{"formula": "Ag2TiSe3", "sg": "No. 36", "xc": "r²SCAN+rVV10", "mass density [g cm⁻³]": 5.70, "energy relative to the most stable decomposition products [meV per atom]": 109, "cohesive energy [eV atom⁻¹]": 3.83}
{"formula": "Y2Ni2Al", "sg": "No. 71", "xc": "r²SCAN+rVV10", "mass density [g cm⁻³]": 5.79, "energy relative to the most stable decomposition products [meV per atom]": -18, "cohesive energy [eV atom⁻¹]": 4.96, "total DOS at the Fermi energy [per eV per atom]": 0.58}
{"formula": "Sr3Fe2O5", "sg": "No. 71", "xc": "r²SCAN+U", "mass density [g cm⁻³]": 5.18, "energy relative to the most stable decomposition products [meV per atom]": 15}
{"formula": "K2LiGaAs2", "sg": "No. 72", "xc": "GGA-PBE", "mass density [g cm⁻³]": 3.27, "cohesive energy [eV atom⁻¹]": 2.56}
{"formula": "Cs6AuBiF2", "sg": "No. 225", "xc": "r²SCAN", "mass density [g cm⁻³]": 5.02, "energy relative to the most stable decomposition products [meV per atom]": 11, "cohesive energy [eV atom⁻¹]": 2.57}
{"formula": "RbNaLi3Br5", "sg": "No. 4", "xc": "GGA-PBE", "mass density [g cm⁻³]": 2.76, "energy relative to the most stable decomposition products [meV per atom]": 30, "cohesive energy [eV atom⁻¹]": 2.94}
{"formula": "Sb2O3", "sg": "No. 166", "xc": "GGA-PBE", "mass density [g cm⁻³]": 4.63, "energy relative to the most stable decomposition products [meV per atom]": 15, "cohesive energy [eV atom⁻¹]": 4.22, "experiment": "Sb2O3 (phase not stated): cohesive energy = 4.14 eV per atom (heats of formation); Sb2O3 (valentinite, Pccn): density = 5.7 g/cm³"}
{"formula": "Lu2Co2Sn", "sg": "No. 127", "xc": "r²SCAN", "mass density [g cm⁻³]": 10.29, "cohesive energy [eV atom⁻¹]": 4.62, "total DOS at the Fermi energy [per eV per atom]": 0.522}
{"formula": "LuCoAl2", "sg": "No. 63", "xc": "r²SCAN", "mass density [g cm⁻³]": 7.16, "energy relative to the most stable decomposition products [meV per atom]": 10, "cohesive energy [eV atom⁻¹]": 4.56, "total DOS at the Fermi energy [per eV per atom]": 0.67}
{"formula": "BaGa2Se4", "sg": "I-4", "xc": "r²SCAN+rVV10", "mass density [g cm⁻³]": 4.79, "energy relative to the most stable decomposition products [meV per atom]": 59, "cohesive energy [eV atom⁻¹]": 3.94, "experiment": "BaGa2Se4 (SrAl2Se4 type, Cccm): density = 4.78 g/cm³ (directly measured density)"}
{"formula": "NaScGe2O6", "sg": "C2/c", "xc": "r²SCAN", "mass density [g cm⁻³]": 4.14, "energy relative to the most stable decomposition products [meV per atom]": -36, "cohesive energy [eV atom⁻¹]": 5.42}
{"formula": "KAlTe2", "sg": "No. 140", "xc": "r²SCAN", "mass density [g cm⁻³]": 4.08, "energy relative to the most stable decomposition products [meV per atom]": -68, "cohesive energy [eV atom⁻¹]": 3.21}
{"formula": "NaLiAu2Ge2", "sg": "No. 44", "xc": "r²SCAN", "mass density [g cm⁻³]": 8.28, "energy relative to the most stable decomposition products [meV per atom]": 7, "cohesive energy [eV atom⁻¹]": 3.22, "total DOS at the Fermi energy [per eV per atom]": 0.25}
{"formula": "MnWCl7", "sg": "P1", "xc": "r²SCAN+rVV10", "mass density [g cm⁻³]": 3.64, "energy relative to the most stable decomposition products [meV per atom]": 28, "cohesive energy [eV atom⁻¹]": 3.61}
{"formula": "Co5Be4P", "sg": "No. 166", "xc": "r²SCAN", "mass density [g cm⁻³]": 6.89, "energy relative to the most stable decomposition products [meV per atom]": 10, "cohesive energy [eV atom⁻¹]": 4.57, "total DOS at the Fermi energy [per eV per atom]": 0.27}
{"formula": "Ho2CuGe4O12", "sg": "No. 2", "xc": "GGA-PBE", "mass density [g cm⁻³]": 5.62, "energy relative to the most stable decomposition products [meV per atom]": 8}
{"formula": "La2NiTcO6", "sg": "No. 14", "xc": "r²SCAN+U", "mass density [g cm⁻³]": 7.04, "energy relative to the most stable decomposition products [meV per atom]": -43}
{"formula": "Rh2I5Cl", "sg": "Cc", "xc": "r²SCAN+rVV10", "mass density [g cm⁻³]": 5.86, "energy relative to the most stable decomposition products [meV per atom]": 13, "cohesive energy [eV atom⁻¹]": 2.97}
{"formula": "cotunnite TiO2", "xc": "r²SCAN", "mass density [g cm⁻³]": 5.18, "energy relative to the most stable decomposition products [meV per atom]": 266, "cohesive energy [eV atom⁻¹]": 6.52, "experiment": "TiO2 (phase not stated): cohesive energy = 436 kcal/mol (298 K); TiO2 (rutile, P42/mnm): density = 4.25 g/cm³"}
{"formula": "LuNbO4", "sg": "No. 63", "xc": "GGA-PBE", "mass density [g cm⁻³]": 5.70, "energy relative to the most stable decomposition products [meV per atom]": 98, "cohesive energy [eV atom⁻¹]": 6.96}
{"formula": "Tl3BO3", "sg": "No. 176", "xc": "r²SCAN", "mass density [g cm⁻³]": 7.94, "energy relative to the most stable decomposition products [meV per atom]": -46, "cohesive energy [eV atom⁻¹]": 4.43}
{"formula": "SmCd3", "sg": "No. 194", "xc": "GGA-PBEsol", "mass density [g cm⁻³]": 8.63, "total DOS at the Fermi energy [per eV per atom]": 0.87}
{"formula": "Ba4Fe4O11", "sg": "No. 65", "xc": "r²SCAN+U", "mass density [g cm⁻³]": 6.22}
{"formula": "Ti4MoAl4", "sg": "No. 123", "xc": "r²SCAN", "mass density [g cm⁻³]": 4.60, "cohesive energy [eV atom⁻¹]": 4.69, "total DOS at the Fermi energy [per eV per atom]": 0.58}